Computed values

O sitting interstitially at the (011) twin boundary in TiSi2 (C54 structure), one solute atom per 1.13 nm², with a the shortest axis and c the longest; RPBE (remark: not checked against measurements); Rice-Wang change in work of separation per solute atom, solute at its most stable site on either fracture surface (negative if embrittling) -2.96 eV